- Rb2NaAgTi2O6 (space group #5), applied [001]–[010] shear of +4.5%: PET-OMAD-S (machine-learned potential) strain energy E_s 1.959 meV/atom, shear component of the stress tensor 1.123 GPa